Crystal & System & Theory & Remark & Result \\
\hline
carbon substituting for oxygen near the interface of amorphous Al2O3 on amorphous InGaZn4O7 & depth in a-Al2O3 = 0.3 Å, relative to interface 1 & r2SCAN & one site in one model; includes a wider rearrangement of the stack; its depth differs with its charge; the same calculation in HSE06 missed its lab check & Fermi level above the amorphous InGaZn4O7 VBM at which charge states +6 and +4 have equal formation energy 0.94 eV \\
chlorine interstitial close to the amorphous HfO2/amorphous InGaZn4O7 interface & 3.2 Å into the amorphous InGaZn4O7 from interface 2, bonded to 3 Hf + 1 In + 1 Zn at charge +3, bonded to 2 Zn at charge -1 & HISS & one site in one model; includes a wider rearrangement of the stack; involves a charge at which the stack's own anions bond to each other; not converged with the cell's size; its depth differs with its charge; the same calculation in HSE06 missed its lab check & Fermi level above the amorphous InGaZn4O7 VBM at which charge states +2 and +1 have equal formation energy 1.27 eV \\